First-principles data

single H2O molecule on freestanding graphene with a pore formed by removing one six-carbon ring and substituting N for the 6 edge atoms, dissociated and chemisorbed by r2SCAN+rVV10 (remark: one such state, which may not be the lowest) -> COM–sheet midplane separation 0.01 Å, COM-to-defect-center distance projected onto the sheet plane 1.47 Å, Bader charge of the molecule's atoms together 0.55 e, distance between the closest pair of molecule O and sheet N atoms 1.32 Å, distance between the closest pair of molecule H and sheet N atoms 1.03 Å, longest O-H distance between the molecule's formerly bonded atoms 1.708 Å